Simulation summary

## low-cristobalite SiO₂(101) with 4.9 NH₂ per square nanometre, etch step (*O)3Si(NH2) + HCl(g) → (*O)2SiCl(NH2) + *OH (HCl breaking the Si-O back bond), 1.63 nm² cell
transition-state theory on HSE06-D3(BJ)//r²SCAN+rVV10 with a ωB97M-V cluster correction results
remark: r2SCAN+rVV10 missed its lab check on barriers; a higher saddle may lie on the way; a proton is already shared or passed in the adsorbed state; the surface is metastable, as it has a lower form
log10 of the rate constant of crossing the barrier in s⁻¹ (from the adsorbed state, 25 °C): -17.9
log10 of the rate constant of crossing the barrier in s⁻¹ (from the adsorbed state, 250 °C): -4.8
log10 of the rate constant of crossing the barrier in s⁻¹ (from the adsorbed state, 600 °C): 2.2